First-principles data

With HSE03, we obtain for a (110) film of Au2AgZn (about 10 Å thick) a computed band gap of 0.00 eV.

Calculations on K2IBr3 in C2/m with DD-r²SCANH yield a computed band gap of 4.54 eV.

Calculations on HfWN2 in P-6 with PBEsol yield a computed band gap of 0.00 eV.

Calculations on HfTiPd4Al2 in P-6m2 with HISS yield a computed band gap of 0.00 eV.

With HSE06, we obtain for a (001)-oriented surface of Pd4Au in Immm (6.9 Å film) a computed band gap of 0.00 eV.

With HSE06, we obtain for W2Mo8AlNi in P-1 a computed band gap of 0.00 eV.

Calculations on YScSn in P4/nmm with HSE06 yield a computed band gap of 0.00 eV.

Calculations on HfZrSn in Pnma with HSE06 yield a computed band gap of 0.00 eV.

Calculations on ZrTi2TaGe2 in P4mm with HSE06 yield a computed band gap of 0.00 eV.

Calculations on a (010)-oriented surface of InAlN2 in Pna2_1 (10.0 Å film) with HSE12s yield a computed band gap of 2.55 eV. Experiment gives Al0.5In0.5N (alloy, wurtzite, P63mc) an optical gap of 2.56 eV (film, sputtered on sapphire, degenerate n-type 10^20-10^21 cm-3, Burstein-Moss shifted).

With HSE06, we obtain for a (010)-oriented surface of BaPtBi3 in Pmn2_1 (19.6 Å film) a computed band gap of 0.00 eV.

With TASK, we obtain for AgCuO2 in P2_1/c a computed band gap of 0.00 eV.

With rev-vdW-DF2, we obtain for Co4Ni in I4/m a computed band gap of 0.00 eV.

Calculations on La2FeCoGe4 in Pm with r2SCAN yield a computed band gap of 0.00 eV.

Calculations on Ba2SrPbO5 in P-42m with rSCAN yield a computed band gap of 0.92 eV.

Calculations on a sheet of Bi5SbSe3Te6 in Cm (2 layers) with HSE12 yield a computed band gap of 1.00 eV.